Computed values

r2SCAN with HSE06 band edges predicts that Tb on Cu's site in sulvanite-type Cu3TaS4 (in the growth that favours it most) has a formation energy with Fermi level in mid gap of 3.35 eV.